Calculated properties

Q: What does the study of a defect (r²SCAN, against HSE06's band edges) give for the Ga_Ge defect in Be2GeP4Sn (I-4)?
A: The defect formation energy at mid-gap under the most favorable growth conditions is -0.03 eV and the formation energy of the defect on its preferred site (Fermi level at midgap, most favourable chemical potentials) is -0.03 eV.

Q: What does the study of a defect (r²SCAN, against HSE06's band edges, with one trapped carrier's self-interaction removed) give for the Al_Si defect in moissanite-6H (silicon carbide)?
A: The defect formation energy at mid-gap under the most favorable growth conditions is 0.72 eV and the formation energy of the defect on its preferred site (Fermi level at midgap, most favourable chemical potentials) is 0.72 eV.

Task: estimate the the study of a defect (r²SCAN, against HSE06's band edges) result for interstitial Fe in beta-ZnP2 (P21/c).
Answer: defect formation energy at mid-gap under the most favorable growth conditions 2.59 eV and ΔEf of the interstitial (EF at mid-gap, μ of the pure element) 2.08 eV

Task: estimate the the study of a defect (r²SCAN, against HSE06's band edges) result for the Zn_i defect in GeIn4Se4 (Pa-3).
Answer: defect formation energy at mid-gap under the most favorable growth conditions 0.32 eV and ΔEf of the interstitial (EF at mid-gap, μ of the pure element) -0.02 eV

Task: estimate the the study of a defect (r²SCAN, against HSE06's band edges) result for the Ag_i defect in O3SnTa (C2).
Answer: defect formation energy at mid-gap under the most favorable growth conditions -0.84 eV and ΔEf of the interstitial (EF at mid-gap, μ of the pure element) -0.84 eV

Q: What does the study of a defect (r²SCAN, against HSE06's band edges) give for the V_S defect in CdMg2S5Zn2 (I-4m2)?
A: The defect formation energy at mid-gap under the most favorable growth conditions is 1.67 eV.

Task: estimate the the study of a defect (r²SCAN+rVV10, against HSE06's band edges) result for interstitial N in BiIn3S4 (Cc).
Answer: defect formation energy at mid-gap under the most favorable growth conditions 2.72 eV and ΔEf of the interstitial (EF at mid-gap, μ of the pure element) 1.69 eV

Q: What does the study of a defect (r²SCAN, against HSE06's band edges) give for Cr on In's site in CuAu-ordered InGaP2 (P-4m2)?
A: The defect formation energy at mid-gap under the most favorable growth conditions is 1.35 eV.

Task: estimate the the study of a defect (r²SCAN+rVV10, against HSE06's band edges, with one trapped carrier's self-interaction removed) result for the N_Se defect in BeCd3Se4 (P-43m).
Answer: defect formation energy at mid-gap under the most favorable growth conditions 3.03 eV

Task: estimate the the study of a defect (r²SCAN, against HSE06's band edges) result for the Na_i defect in ordered In1.5Al0.5O3 (R-3).
Answer: defect formation energy at mid-gap under the most favorable growth conditions 1.14 eV and ΔEf of the interstitial (EF at mid-gap, μ of the pure element) -0.31 eV

Task: estimate the the study of a defect (r²SCAN, against HSE06's band edges) result for interstitial Mg in skutterudite CoAs3 (Im-3).
Answer: defect formation energy at mid-gap under the most favorable growth conditions 2.56 eV and ΔEf of the interstitial (EF at mid-gap, μ of the pure element) 1.44 eV

Task: estimate the the study of a defect (r²SCAN, against HSE06's band edges) result for interstitial H in InAlO3 (P63/mmc).
Answer: defect formation energy at mid-gap under the most favorable growth conditions 0.67 eV

Task: estimate the the study of a defect (r²SCAN+rVV10, against HSE06's band edges) result for Ge on As's site in As16S17 (P1).
Answer: defect formation energy at mid-gap under the most favorable growth conditions 0.68 eV

Task: estimate the the study of a defect (r²SCAN+rVV10, against HSE06's band edges) result for the H_i defect in ordered Bi2Te1.5Se1.5 (R3m).
Answer: defect formation energy at mid-gap under the most favorable growth conditions 1.15 eV

Q: What does the study of a defect (r²SCAN, against HSE06's band edges) give for interstitial Cl in γ-TeO2 (P212121)?
A: The defect formation energy at mid-gap under the most favorable growth conditions is 1.91 eV and the ΔEf of the interstitial (EF at mid-gap, μ of the pure element) is 0.71 eV.

Task: estimate the the study of a defect (r²SCAN+rVV10, against HSE06's band edges) result for the Co_Sc defect in Ba3Bi3Sc (Cmce).
Answer: defect formation energy at mid-gap under the most favorable growth conditions 1.62 eV

Task: estimate the the study of a defect (r²SCAN+rVV10, against HSE06's band edges) result for the C_Ag defect in AgInSe3Zn (Cm).
Answer: defect formation energy at mid-gap under the most favorable growth conditions 4.68 eV

Q: What does the study of a defect (r²SCAN, against HSE06's band edges, with one trapped carrier's self-interaction removed) give for Al on Ti's site in Sr4Ti3O10 (I4/mmm)?
A: The defect formation energy at mid-gap under the most favorable growth conditions is -0.21 eV.

Q: What does the study of a defect (r²SCAN, against HSE06's band edges) give for the Cu_i defect in ordered ZnSe0.25S0.75 (R3m)?
A: The defect formation energy at mid-gap under the most favorable growth conditions is 1.55 eV and the ΔEf of the interstitial (EF at mid-gap, μ of the pure element) is 1.55 eV.

Q: What does the study of a defect (r²SCAN, against HSE06's band edges) give for the Al_Sn defect in N4SiSnZn2 (Pmn21)?
A: The defect formation energy at mid-gap under the most favorable growth conditions is 0.84 eV.

Task: estimate the the study of a defect (r²SCAN, against HSE06's band edges) result for the Mg_i defect in ordered Sn0.5Ge0.5O2 (Cmmm).
Answer: defect formation energy at mid-gap under the most favorable growth conditions 0.45 eV and ΔEf of the interstitial (EF at mid-gap, μ of the pure element) -3.13 eV

Task: estimate the the study of a defect (r²SCAN+rVV10, against HSE06's band edges) result for the In_Cd defect in ordered Mg0.25Cd0.75S (P-43m).
Answer: defect formation energy at mid-gap under the most favorable growth conditions -0.49 eV

Q: What does the study of a defect (r²SCAN, against HSE06's band edges) give for the Cu_i defect in FeGeSi30 (P1)?
A: The defect formation energy at mid-gap under the most favorable growth conditions is 0.88 eV and the ΔEf of the interstitial (EF at mid-gap, μ of the pure element) is 0.77 eV.

Q: What does the study of a defect (r²SCAN+rVV10, against HSE06's band edges) give for interstitial Br in Ga2Se5 (C2/m)?
A: The defect formation energy at mid-gap under the most favorable growth conditions is 2.43 eV and the ΔEf of the interstitial (EF at mid-gap, μ of the pure element) is 1.35 eV.